DFT results

Sn2Sb2Te4Se (space group Cm)
functional: LAK
remark: doubtful: it includes the strain energy of another functional's geometry
enthalpy of formation: -0.07 eV atom⁻¹

La3Y3Bi3Te2Se (space group Cm, monoclinic), pressurized to 3 GPa
functional: r2SCAN
cell length a: 7.688 Å
cell length b: 13.27 Å
unit cell dimension c: 7.633 Å
ρ: 7.447 g/cm³
average nearest-neighbor distance: 3.040 Å
shortest Te–X distance (X in the first shell): 3.082 Å

MgCu2SnTe4 (space group I-4, tetragonal)
functional: PET-MAD-S 1.6 (machine-learned potential)
wavenumber of the lowest-lying optical phonon at the Brillouin zone centre (negative if imaginary): 52.45 cm^-1
orientation-averaged phonon thermal conductivity at 300 K: 7.362 W m⁻¹ K⁻¹
phonon thermal conductivity perpendicular to the c-axis at 300 K: 7.484 W m⁻¹ K⁻¹
c-axis component of the lattice thermal conductivity tensor at 300 K: 7.120 W m⁻¹ K⁻¹
isotropic average of the lattice thermal conductivity tensor at 300 K in the absence of isotopic disorder: 7.521 W m⁻¹ K⁻¹

MoTa2VC3 (space group R3m, rhombohedral)
functional: SevenNet-0 (machine-learned potential)
arithmetic mean of the Voigt and Reuss shear moduli: 74.61 GPa
E_VRH: 196.9 GPa
C11: 292.0 GPa
C12: 137.5 GPa
C13: 133.7 GPa
C33: 246.3 GPa

Ga2Se2Te (space group I41md), +4.5% biaxial strain in the (100) plane
functional: PBEsol
strain energy per atom: 17.44 meV per atom
average in-plane normal stress (+ tensile, − compressive): 2.082 GPa

As2OSeS (space group P1), -1.6% biaxial strain in the (010) plane
functional: LDA
calculated direct band gap: 0.789 eV

Heusler TiCo2Sn (space group Fm-3m)
functional: PBEsol+SOC
magnetic moment per atom: 0.50 μ_B/atom
experiment: saturation moment per atom = 0.5 μB (low temperature compared to Tc, SQUID magnetometry)

Lu4Te3SeS3 (space group C2)
functional: HSE06
calculated band-gap energy: 2.06 eV

HfMoS2Te2 (space group P-3m1)
functional: rVV10+SOC
remark: doubtful
magnetic moment per atom: 0.00 μ_B/atom

NaAlSbH (space group R3m, rhombohedral)
functional: B1WC
calculated band-gap energy: 2.08 eV

CaPtLi2 (space group P4/mmm, tetragonal), in the unit cell of CaPtAu2
functional: optPBE-vdW
ρλ along the c-axis: 10.27 10⁻¹⁶ Ω m²

CaIrB (space group P-6m2)
functional: PET-OMat-S (machine-learned potential)
C44: 29.46 GPa
ν (Hill average): 0.328
longitudinal sound velocity vl (polycrystalline): 4.343 km/s
vt (polycrystal): 2.196 km/s
Debye temperature derived from elastic moduli: 284.9 K

Sr2GeO4 (space group P21/m, monoclinic)
functional: r2SCAN
shortest O–X distance (X in the first shell): 1.755 Å
longest O–neighbour distance in the first coordination sphere: 1.764 Å

RbLiZnO2 (space group C2/m, monoclinic)
functional: PBEsol
static dielectric constant ε0: 10.6

KRb2TlCl6 (space group R-3)
functional: GW (G0W0 from r²SCAN)
calculated direct band gap: 5.238 eV

MgYCu2 (space group P63/mmc, hexagonal)
functional: PBEsol
remark: without LO-TO splitting
highest-frequency Γ mode without LO–TO splitting: 271 cm^-1